First-principles data

formula & symmetry & theory & result \\
\hline
GeSe & Pnma & HSE06 & theoretical monolayer band gap 1.92 eV \\
Ba2RhZn & R3m & r2SCAN+rVV10 & theoretical monolayer band gap 0.00 eV \\
TiCl3 & P31 & HSE06 & theoretical monolayer band gap 2.83 eV \\
SbAsSe3 & Pnma & HSE06 & theoretical monolayer band gap 1.32 eV \\
RbTlZrS3 & P21/m & r2SCAN+rVV10 & theoretical monolayer band gap 1.91 eV; theoretical minimum direct band gap of the monolayer 1.94 eV; theoretical energy gap of an isolated layer including spin–orbit effects 1.90 eV \\
HfTeS4 & P2/m & HSE06 & theoretical monolayer band gap 1.78 eV \\
KNH2SeO3 & P21/c & r2SCAN+rVV10 & theoretical monolayer band gap 4.87 eV; theoretical minimum direct band gap of the monolayer 4.95 eV \\
Mn2PtS6 & C2/m & HSE06 & theoretical monolayer band gap 1.35 eV \\
GeSbSe & Pnna & HSE06 & theoretical monolayer band gap 2.49 eV \\
BaBi2As2 & R-3m & r2SCAN+rVV10 & theoretical monolayer band gap 0.00 eV \\
HgB2C8N8 & P-3m1 & HSE06 & theoretical monolayer band gap 6.44 eV \\
CrSiS3 & R-3 & HSE06 & theoretical monolayer band gap 2.61 eV \\
Tl4LaF7 & C2/m & HSE06 & theoretical monolayer band gap 4.68 eV \\
Ni5GeSe2 & I4/mmm & r2SCAN+rVV10 & theoretical monolayer band gap 0.00 eV \\
C4H2N5NaO & P21/c & r2SCAN+rVV10 & theoretical monolayer band gap 4.19 eV; theoretical minimum direct band gap of the monolayer 4.20 eV \\
ordered Sb2Te1.5Se1.5 & Cm & HSE06 & theoretical monolayer band gap 0.99 eV \\